Computed values

compound, space group, case, functional, remark, substitution energy [eV]
Ga2AlAs3, P3m1, "Bi substituting for As (next to 4 Ga), 1 in 12", r2SCAN+D3(BJ), doubtful: it includes the strain energy of another functional's geometry, 1.34
monoclinic SnSiGe2, Pm, "Si-site Ga (site 1 of 3), 1 out of 6", PBE, doubtful, -0.11
hexagonal Ga3Mg, P63/mmc, "Mg-site Cd, 1 out of 6", PBEsol, -, 0.59
triclinic Mo2S3Se, P-1, "Mo-site In (next to 4 S and 2 Se), 1 out of 8", PBEsol, doubtful: it includes the strain energy of another functional's geometry, 5.39
1T-NiTe2, -, "Ni-site Pb, 1 out of 9", LAK, doubtful: it includes the strain energy of another functional's geometry, 1.60
trigonal CuSb2GaTe5, P3m1, "Te-site Bi (site 5 of 5), 1 out of 20", LDA, doubtful: it includes the strain energy of another functional's geometry, 0.31
orthorhombic MoW2Si6, C222, "Mo-site Re, 1 out of 4", optB88-vdW, doubtful: it includes the strain energy of another functional's geometry, 1.29
stannite-type SnCoCu2S4, -, "Co-site Cr, 1 out of 4", r2SCAN, -, 0.01
monoclinic VTiSi4, P21/m, "vanadium-site Cr, 1 out of 4", r2SCAN, doubtful: it includes the strain energy of another functional's geometry, 0.89
monoclinic MoW3Te8, Pm, "Te-site I (site 8 of 8), 1 out of 16", PBE+D3(BJ), -, -0.13
orthorhombic Al2CuMg, Cmcm, "Mg-site Cd, 1 out of 12", r2SCAN+D3(BJ)-ATM, doubtful: it includes the strain energy of another functional's geometry, 0.71
MnO, R-3m, "F substituting for O, 1 in 14", r2SCAN, -, 1.38
orthorhombic TiSi, Cmmm, "Ti-site Mo, 1 out of 16", PET-MAD-S 1.6 (machine-learned potential), -, 0.99
trigonal InSc2N3, P-3m1, "In-site Si, biaxially strained by +3% in the (0001) plane ({111} in cubic notation), substituted fraction 1/4", SevenNet-0 (machine-learned potential), -, -0.26
willemite-II Si3N4, -, "N-site S, 1 out of 16", LDA, doubtful: it includes the strain energy of another functional's geometry, 5.22
rhombohedral AlInO3, R3c, "Al-site Si, 1 out of 8", r2SCAN+SOC, -, 2.99